Computed values

According to LAK on r²SCAN geometries, an H atom (neighbours Ga at 1.68 Å (which has 3 O), Ga at 1.98 Å (3 O); nearest O at 2.64 and 2.79 Å) at an O vacancy holding one H (charge 0; as H on metal; the missing O was bonded to 1 In and 2 Ga; nearest metals Ga at 1.8 Å, Ga at 2.2 Å, In at 2.4 Å, In at 3.2 Å and In at 3.7 Å) in amorphous InGaZnO4 cooled from the melt at 3 K/ps (remark: a learned potential made the glass; it may ionize in a larger cell; this form is never the stable one in HSE06) has a l = 0 component of the spin population in the atom's PAW augmentation sphere of 0.002 electrons.

According to r2SCAN, an O atom (neighbours Ga at 1.87 Å (which has 4 O), Zn at 2.02 Å (3 O), Zn at 2.10 Å (4 O), Ga at 2.31 Å (4 O); 2.75 Å from the defect) at an O vacancy holding one H (charge 0; as H on metal; the missing O was bonded to 2 Ga and 1 Zn; nearest metals Zn at 1.7 Å, Ga at 1.8 Å, Ga at 2.2 Å, Zn at 3.8 Å and Zn at 3.8 Å) in amorphous Ga-Zn-O with Ga:Zn = 2:1 (remark: a learned potential made the glass; the structure isn't a minimum in HSE06; it may ionize in a larger cell; this form is never the stable one in HSE06) has a l = 0 component of the spin population in the atom's PAW augmentation sphere of 0.012 electrons and a p-projected spin density integrated over the atomic PAW sphere of 0.040 electrons.

According to LAK on r²SCAN geometries, a Ga atom (neighbours O at 1.86, 1.91 and 1.93 Å; nearest metal Zn at 3.02 Å; 1.8 Å from the defect) with the most spin in its sphere at an O vacancy holding one H (charge 0; as H on metal; the missing O was bonded to 1 Ga and 2 Zn; nearest metals Ga at 1.8 Å, Zn at 1.9 Å, Zn at 1.9 Å, Zn at 3.2 Å and Zn at 3.3 Å) in amorphous Ga-Zn-O with Ga:Zn = 1:5 (remark: a learned potential made the glass; it may ionize in a larger cell; this form is never the stable one in HSE06) has a l = 0 component of the spin population in the atom's PAW augmentation sphere of 0.180 electrons, a p-projected spin density integrated over the atomic PAW sphere of 0.111 electrons and a local d spin magnetization in the PAW sphere of -0.004 electrons.

At the HSE06 on r²SCAN geometries level, a Ga atom (neighbours O at 1.87, 1.89 and 1.94 Å; nearest metal Ga at 3.00 Å; 1.69 Å from the defect) with the most spin in its sphere at an O vacancy with one H 2.1 Å away (charge 0; as H on metal; the missing O was bonded to 3 Ga; the metals nearest to the vacant site are Ga at 1.7 Å, Ga at 2.2 Å, Ga at 2.4 Å, Ga at 3.2 Å and Ga at 3.4 Å) in amorphous In-Ga oxide (In:Ga = 1:5) (remark: a learned potential made the glass; this form is never the stable one in HSE06) shows a l = 0 component of the spin population in the atom's PAW augmentation sphere of 0.202 electrons, a p-projected spin density integrated over the atomic PAW sphere of 0.129 electrons and a local d spin magnetization in the PAW sphere of 0.004 electrons.

According to r2SCAN, a Ga atom (neighbours O at 1.80, 1.82 and 1.84 Å; nearest metal Zn at 2.66 Å; 2.26 Å from the defect) at an O vacancy holding one H (charge 0; as H on metal; the missing O was bonded to 2 Ga and 1 Zn; nearest metals Ga at 1.7 Å, Zn at 2.0 Å, Ga at 2.3 Å, Zn at 3.2 Å and Ga at 3.3 Å) in amorphous In-Ga-Zn oxide (In:Ga:Zn = 1:3:6) (remark: a learned potential made the glass; this form is never the stable one in HSE06) has a l = 0 component of the spin population in the atom's PAW augmentation sphere of 0.034 electrons, a p-projected spin density integrated over the atomic PAW sphere of 0.071 electrons and a local d spin magnetization in the PAW sphere of 0.020 electrons.

According to r2SCAN, a Ga atom (neighbours O at 1.80, 1.89 and 1.89 Å; nearest metal In at 2.85 Å; 2.37 Å from the defect) with the most spin in its sphere at an O vacancy holding one H (charge 0; as H on metal; the missing O was bonded to 2 In, 1 Ga and 1 Zn; nearest metals In at 2.0 Å, Zn at 2.2 Å, Ga at 2.4 Å, In at 2.9 Å and Ga at 3.5 Å) in amorphous In-Ga-Zn oxide (In:Ga:Zn = 2:3:1) (remark: a learned potential made the glass; it may ionize in a larger cell; this form is never the stable one in HSE06) has a l = 0 component of the spin population in the atom's PAW augmentation sphere of 0.081 electrons, a p-projected spin density integrated over the atomic PAW sphere of 0.099 electrons and a local d spin magnetization in the PAW sphere of 0.015 electrons.

At the LAK on r²SCAN geometries level, an O atom (neighbours Ga at 1.87 Å (which has 4 O), Ga at 1.92 Å (4 O), In at 2.13 Å (4 O); 4.08 Å from the defect) at an O vacancy holding one H (charge 0; as H on metal; the missing O was bonded to 4 In; nearest metals In at 2.0 Å, In at 2.3 Å, In at 2.4 Å, Ga at 3.4 Å and Ga at 3.6 Å) in amorphous In-Ga oxide (In:Ga = 1:2) (remark: a learned potential made the glass; it may ionize in a larger cell; this form is never the stable one in HSE06) shows a l = 0 component of the spin population in the atom's PAW augmentation sphere of 0.014 electrons and a p-projected spin density integrated over the atomic PAW sphere of 0.029 electrons.

According to LAK on r²SCAN geometries, a Zn atom (neighbours O at 1.87 and 1.91 Å; H at 1.66 Å; nearest metal Zn at 2.78 Å; 1.66 Å from the defect) at an O vacancy holding one H (charge 0; as H on metal; the missing O was bonded to 1 In and 2 Zn; nearest metals Zn at 1.8 Å, Zn at 1.9 Å, In at 2.7 Å, Zn at 3.2 Å and Zn at 3.7 Å) in amorphous In-Zn oxide (In:Zn = 1:1) (remark: a learned potential made the glass; this form is never the stable one in HSE06) has a l = 0 component of the spin population in the atom's PAW augmentation sphere of -0.003 electrons, a p-projected spin density integrated over the atomic PAW sphere of 0.010 electrons and a local d spin magnetization in the PAW sphere of 0.014 electrons.